DFT results

Formula	System	Functional	Remark	Result
(001) surface of monoclinic HfO2, bare and reconstructed	one impact of a neutral 25 eV Ar atom, 0° incidence, line of flight 1.65 Å from O located 0.1 Å under the top and 1.17 Å from O located 1.7 Å under the top, surface temperature 0 K, at the frame of greatest force on the projectile	r2SCAN molecular dynamics	the total energy wasn't well conserved; one trajectory, not a mean	projectile kinetic energy 12.93 eV
amorphous SiO2 slab bearing 1.4 free OH groups per square nanometer	one impact of a neutral 50 eV Ar atom, incident along the normal, aimed at a point 0.1 Å from the highest Si atom, on a line that passes 1.28 Å from O at the top and 1.96 Å from H 0.1 Å above the top, slab at 0 K, depths below the host's highest atom, negative above it	r2SCAN molecular dynamics	one trajectory, not a mean; a learned potential made the glass	kinetic energy (KE) of the bombarding particle after 32.6 fs 1.94 eV; kinetic energy (KE) of the bombarding particle after 49.2 fs 3.30 eV; kinetic energy (KE) of the bombarding particle after 64.8 fs 3.47 eV; kinetic energy (KE) of the bombarding particle after 79.8 fs 3.49 eV